{"compound": "Au3Ge", "space_group": "No. 59", "method": "BEEF-vdW", "reflectivity at 589 nm [%]": 67.38, "k at 589 nm": 4.461, "refractive index at 193 nm": 1.296, "k at 193 nm": 1.815}
{"compound": "beta-silver gallium oxide", "system": "ε_biax = +1% in the (100) plane, all other strains zero", "method": "PBEsol", "reflectivity at 589 nm [%]": 15.64, "refractive index at 589 nm": 2.222, "k at 589 nm": 0.393, "refractive index at 193 nm": 1.917, "k at 193 nm": 0.720}
{"compound": "Y4LuP5", "space_group": "I4/m", "system": "+1% biaxial strain in the (001) plane", "method": "PBEsol", "reflectivity at 589 nm [%]": 37.73, "refractive index at 589 nm": 3.150, "k at 589 nm": 1.736, "refractive index at 193 nm": 1.809, "k at 193 nm": 2.271}
{"compound": "GaNiMo6", "space_group": "No. 200", "method": "r2SCAN", "reflectivity at 589 nm [%]": 60.68, "refractive index at 589 nm": 4.234, "k at 589 nm": 3.959, "refractive index at 193 nm": 1.221, "k at 193 nm": 3.039}